DFT results

Calculations on N-decorated O vacancy near the interface of amorphous SiO2 on amorphous InGaZnO4 (interface model 2) (1.3 Å into the a-InGaZnO4 from interface 2) with HISS (remark: one site in one model; a metastable level in HSE06; includes a wider rearrangement of the stack; an unsure charge correction; the same calculation in HSE06 missed its lab check) yield a transition level above valence band of amorphous InGaZnO4 (+5/+4) of 2.23 eV.